Computed values

Q: What does PBE0 give for Si on Sc's site next to a vacancy of Sc in cubic Sc2O3 [Ia-3] (remark: the host may rearrange around Si_Sc–v_Sc(+2); the host may rearrange around v_Sc(+1))?
A: The association energy for (Si_Sc-V_Sc)[2+] formed from Si_Sc[1+] + V_Sc[1+] (isolated defects minus complex) is 0.99 eV.

Q: What does HSE06 give for the Mg_Al–Mg_Al center in α-Al2O3 [R-3c, rhombohedral]?
A: The association energy for (Mg_Al-Mg_Al)[1+] formed from Mg_Al[0] + Mg_Al[1+] (isolated defects minus complex) is 0.20 eV, the association energy for (Mg_Al-Mg_Al)[0] formed from Mg_Al[0] + Mg_Al[0] (isolated defects minus complex) is 0.31 eV, the association energy for (Mg_Al-Mg_Al)[1-] formed from Mg_Al[1-] + Mg_Al[0] (isolated defects minus complex) is 0.14 eV and the association energy for (Mg_Al-Mg_Al)[2-] formed from Mg_Al[1-] + Mg_Al[1-] (isolated defects minus complex) is -0.48 eV.

Task: estimate the r2SCAN result for the C_O–Ti_Hf center in monoclinic HfO2 [P21/c, monoclinic] (remark: C_O–Ti_Hf(+6) may not be converged; the host may rearrange around C_O(+6); C_O(+6) may not be converged).
Answer: association energy for (C_O-Ti_Hf)[6+] formed from C_O[6+] + Ti_Hf[0] (isolated defects minus complex) 0.78 eV

Q: What does HSE06 give for the V_O–V_Si center in α-quartz SiO2 (remark: a lower state of v_O–v_Si(+2) may be missing; v_O–v_Si(+2) may not be converged)?
A: The association energy for (V_O-V_Si)[2+] formed from V_O[2+] + V_Si[0] (isolated defects minus complex) is 3.62 eV.

Task: estimate the r2SCAN result for a vacancy of Ge next to a vacancy of Ge in zinc-blende SiGe [F-43m] (an ordered alloy) (remark: v_Ge–v_Ge(-2) can rearrange into a lower defect; a lower state of v_Ge–v_Ge(-2) may be missing; v_Ge(-1) can rearrange into a lower defect).
Answer: association energy for (V_Ge-V_Ge)[2-] formed from V_Ge[1-] + V_Ge[1-] (isolated defects minus complex) 1.41 eV

Q: What does HSE06 give for In on Sn's site next to Zn on Sn's site in rutile SnO2 [P42/mnm] (remark: the host may rearrange around In_Sn–Zn_Sn(-1))?
A: The association energy for (In_Sn-Zn_Sn)[1-] formed from In_Sn[1-] + Zn_Sn[0] (isolated defects minus complex) is 0.53 eV.

Q: What does HSE06 give for the Li_Ga–N_O center in beta-Ga2O3 [C2/m, monoclinic]?
A: The association energy for (Li_Ga-N_O)[3+] formed from Li_Ga[1+] + N_O[2+] (isolated defects minus complex) is 4.24 eV, the association energy for (Li_Ga-N_O)[2+] formed from Li_Ga[0] + N_O[2+] (isolated defects minus complex) is 3.44 eV, the association energy for (Li_Ga-N_O)[1+] formed from Li_Ga[0] + N_O[1+] (isolated defects minus complex) is 2.63 eV, the association energy for (Li_Ga-N_O)[0] formed from Li_Ga[1-] + N_O[1+] (isolated defects minus complex) is 1.70 eV, the association energy for (Li_Ga-N_O)[2-] formed from Li_Ga[2-] + N_O[0] (isolated defects minus complex) is -0.26 eV and the association energy for (Li_Ga-N_O)[3-] formed from Li_Ga[2-] + N_O[1-] (isolated defects minus complex) is -1.57 eV.

Task: estimate the HSE06 result for the Re_W–V_S center in 2H-WS2 [P63/mmc, hexagonal] (remark: the donor level of Re_W is probably too deep).
Answer: association energy for Fermi energy at the valence band edge (isolated defects minus complex) 0.08 eV, association energy for Fermi energy at mid-gap (isolated defects minus complex) 0.70 eV, association energy for Fermi energy at the conduction band edge (isolated defects minus complex) 1.15 eV and association energy for neutral pair from neutral constituents (isolated defects minus complex) 1.01 eV